Calculated properties

hexagonal Tl2MgRh3O8(0001) slab in P6_3/mmc by DFT-r2SCAN => E_vac − EF 4.5 eV
rhombohedral Bi6Se(0001) slab in R-3m by r2SCAN+D4 => E_vac − EF 4.0 eV
monoclinic ZrNbGaGe3(1 0 -1) slab in C2 by DFT-r2SCAN => E_vac − EF 4.1 eV
Ni3SnN in Pm-3m, (310) surface, no spin by DFT-r2SCAN => E_vac − EF 4.6 eV
tetragonal TaPt7(2 0 1) slab in P4/mmm by DFT-r2SCAN => E_vac − EF 5.4 eV
rhombohedral bismuth(01-12) slab by r2SCAN+rVV10 => E_vac − EF 4.1 eV [measured: Bi (rhombohedral, R-3m): work function = 4.2 eV]
hexagonal Hf5Sb3(11-20) slab in P6_3/mcm by DFT-r2SCAN => E_vac − EF 4.3 eV
tetragonal ZrGaAl2(1 1 1) slab in P4/mmm by DFT-r2SCAN => E_vac − EF 4.3 eV